1. Pb3Si2C3 (space group Fmm2, #42): DFT (PBEsol) density 7.745 g/cm³, average nearest-neighbor distance 2.085 Å, a-axis length 6.223 Å, unit cell dimension b 7.588 Å, lattice constant c 12.96 Å, average nearest-neighbor distance at the 4-coordinate Pb site 2.786 Å
2. Ti2PdNiGa4 (space group Amm2): DFT (r2SCAN) density 7.514 g/cm³, average nearest-neighbor distance 2.484 Å, a-axis length 6.189 Å, unit cell dimension b 4.038 Å, lattice constant c 9.546 Å, average nearest-neighbor distance at the 9-coordinate Ni site 2.575 Å
3. BaW2O4 (space group I41/amd, #141): DFT (r2SCAN) density 10.50 g/cm³, average nearest-neighbor distance 2.204 Å, a-axis length 5.547 Å, lattice constant c 11.70 Å, average nearest-neighbor distance at the 6-coordinate W site 2.143 Å
4. ZrTi3S8 (space group R-3m, #166): r2SCAN+D3(BJ) density 3.305 g/cm³, average nearest-neighbor distance 2.438 Å, a-axis length 6.956 Å, lattice constant c 17.67 Å, average nearest-neighbor distance at the 6-coordinate Zr site 2.527 Å